Within r²SCAN, Cu2 K2 S4 Th1 (C2/m) is found to have a shear modulus of 21 GPa and a Young's modulus of 54 GPa.